First-principles data

crystal; space group; theory; atomic volume [Å3/atom]
hexagonal Zr2TaZn6; P6/mmm; r2SCAN; 16.2